{"compound": "monoclinic HfO2(001) film on an amorphous SiO2 substrate", "system": "Hf atom (bonded to 7 O at 1.92 to 2.77 Å; 3.2 Å from the defect's centre; 0.6 Å into the monoclinic HfO2 from the interface) at interstitial H (charge -1; 1.2 Å into the monoclinic HfO2 from the interface) in a stack", "method": "r2SCAN ΔSCF on HSE06 geometries", "remark": "atoms' shifts narrowly missed their lab check; one small model of the interface; the frozen core made Hf's shifts 21% too large in test molecules", "Hf 4f BE shift vs. the mean BE inside defect-free m-HfO2 [eV]": -0.21}
{"compound": "monoclinic hafnium oxide", "system": "N–vacancy defect pair (NO–VO), charge +3, on the O site with 3 Hf at 2.04 to 2.14 Å, atom: Hf with 5 O at 2.06 to 2.16 Å and 1 N at 2.15 Å, 2.2 Å from the defect", "method": "r2SCAN ΔSCF", "remark": "such values missed their lab check, which had only other elements; the frozen core may make Hf's shifts 10 to 20% too large", "ΔEB(Hf 4f) relative to the perfect crystal [eV]": 0.47, "initial-state Hf 4f binding-energy shift with respect to the pristine crystal [eV]": 0.57, "final-state contribution to the Hf 4f core-level shift relative to the perfect crystal [eV]": -0.10}